crystal  space group  system  method  remark  formation energy from the elements [eV/atom]  observed
ordered GaAs₀.₅Sb₀.₅  #156  -  r²SCAN+D3(BJ)-ATM  -  -0.28  -
Mg₂SnZnO₄  #123  -  PBEsol  -  -1.75  -
Zr₂TiSiO₈  #119  -  PBE  -  -3.16  -
NaLiSeS  P3m1  -  PET-OMat-S (machine-learned potential)  -  -0.84  -
ordered Co₂Hf₀.₅Zr₀.₅Si₂  #65  -  WC  -  -0.83  -
Ga₃P₂As  #44  -  PET-OMat-S (machine-learned potential)  -  -0.39  -
orthorhombic CoTe2  Pnnm  -  MACE-MPA-0 (machine-learned potential)  -  -0.22  formation enthalpy = -19.5 kcal/mol (measured at 603-723 K, corrected to 298 K with estimated heat capacity change, emf cell)
GaB₃P₄  #215  -  PBEsol  -  -0.22  -
ordered Zn₀.₅Hg₀.₅S₀.₅Te₀.₁₂₅Se₀.₃₇₅  #156  -  MACE-MPA-0 (machine-learned potential)  -  -0.42  -
ordered Sn₀.₅Si₀.₂₅Ge₀.₂₅Se₂  -  freestanding sheet  MACE-MPA-0 (machine-learned potential)  -  -0.27  -
rock-salt BaTe  -  -  PET-OMAD-S+D3(BJ) (machine-learned potential)  -  -1.75  formation enthalpy = -64.4 kcal/mol, or -1.4 eV/atom (298 K)
1T-PtSSe  -  -  PBE+D3(BJ)  -  -0.41  -
Nb3Te4  P63/m  -  PBE  -  -0.45  -
ZrVAs₂Cl₂  #6  freestanding sheet, 1 ML  PBE+D3(BJ)  -  -0.66  -
NaCl-type CaSe  -  -  PBE+D3  -  -2.09  formation enthalpy = -368.2 kJ/mol (single crystal, 298 K)
TaMoN₂  #174  -  rVV10  doubtful: it includes the strain energy of another functional's geometry  -0.75  -